Computed values

1. IrRhZnAl (P-43m): DFT-PBEsol density of electronic states g(E) within roughly 0.4 eV on either side of the Fermi level 0.314 states/eV per atom, energy difference ΔE with respect to the F-43m ordered configuration -4.614 meV/atom
2. CaNiO3 (Pm-3m): r2SCAN+SOC (remark: doubtful) density of electronic states g(E) within roughly 0.2 eV on either side of the Fermi level 0.820 states/eV per atom, max. atomic spin moment ms 0.474 μ_B, maximum on-site orbital magnetic moment (absolute value) 0.035 μ_B
3. In2Al4As5Sb (P3m1), biaxial ε∥ = -0.5%, (0001) plane: DFT-HSE06 cell parameter a 4.139 angstrom, c 20.62 angstrom, crystallographic density Dx 4.528 g/cc, avg. NN distance rNN 2.504 angstrom, shortest As–X distance (X in the first shell) 2.456 angstrom, first-shell As bond distance (max.) 2.644 angstrom
4. Li9NTe3 (Pm-3m): WC computed VBM–CBM gap 1.8 eV